First-principles data

orthorhombic SSe₃Ti₂ (Pmm2, #25) by r2SCAN+rVV10 -> volume 21.7 Å³/atom
rhombohedral GdMg₂Ni₉ (R3̄m, #166) by GGA-PBEsol -> volume 12.9 Å³/atom